First-principles data

rhombohedral K3BiF6 (space group R3) by HSE06 hybrid DFT → calculated band gap 6.28 eV